Simulation summary

We ran r2SCAN on Y₅TaN₆ in P6₃/mmc and found that its magnetic moment per atom is 0.00 μ_B/atom.
When KNaIr₄Zn₂Si₄ in Pmma is calculated with r²SCAN+rVV10, the magnetic moment per atom is 0.00 μ_B/atom.